Computed values

Task: estimate the r2SCAN meta-GGA result for an In atom (with a share of the trapped electrons; neighbours O at 2.18, 2.18, 2.18 and 2.21 Å; nearest metal In at 2.82 Å; 1.88 Å from the defect) at an O vacancy with one H 2.6 Å away (charge -1; as H on metal; the missing O was bonded to 2 In and 1 Ga; the metals nearest to the vacant site are In at 1.4 Å, In at 1.9 Å, Ga at 2.2 Å, In at 3.4 Å and In at 3.4 Å) in non-crystalline In-Ga oxide of metal composition In:Ga = 2:1 (remark: not checked against measurements; a learned potential made the glass; metals trap two of the electrons, and in HSE06 such forms are almost never as stable as charge +1; without the cell's charged background, about 0.2 eV higher per unit of positive charge; with the core hole its sign may differ).
Answer: initial-state In 1s binding-energy shift (relative to its element's mean in the defect-free film) 0.27 eV and initial-state In 1s binding-energy shift (relative to the same atom without the defect) 0.59 eV